Computed values

Within r2SCAN molecular dynamics, the recoil ejection of SiH from the surface of Si0.5Ge0.5(100)-2×1 passivated with one hydrogen atom per dimer atom (kick along the outward normal to the group SiH as a whole, which has 3 Si-Ge bonds to the surface and whose Si lies 1.47 Å below the highest atom, 1.22 nm² cell at 0 K, one trajectory after a recoil of 8.318 eV) is found to have a mag. moment on the SiH (atomic spheres, 86.1 fs) of 0.15 Bohr magnetons, a mag. moment on the SiH (atomic spheres, 107.34 fs) of 0.12 Bohr magnetons and a mag. moment on the SiH (atomic spheres, 138.43 fs) of 0.26 Bohr magnetons.
The recoil ejection of SiH from the surface of bare buckled-dimer Si(100)-p(2×2) + H (3.4 nm⁻²) (kick along the outward normal to the group SiH as a whole, which has 3 Si-Si bonds to the surface and whose Si lies 1.39 Å below the highest atom, 1.18 nm² cell at 0 K, one trajectory after a recoil of 9.649 eV) was studied in r2SCAN molecular dynamics, where its mag. moment on the SiH (atomic spheres, 6.85 fs) equals 0.00 Bohr magnetons, its mag. moment on the SiH (atomic spheres, 14.2 fs) equals 0.00 Bohr magnetons, its mag. moment on the SiH (atomic spheres, 22.88 fs) equals 0.04 Bohr magnetons, its mag. moment on the SiH (atomic spheres, 32.7 fs) equals 0.02 Bohr magnetons, its mag. moment on the SiH (atomic spheres, 44.52 fs) equals 0.01 Bohr magnetons and its mag. moment on the SiH (atomic spheres, 59.79 fs) equals 0.00 Bohr magnetons.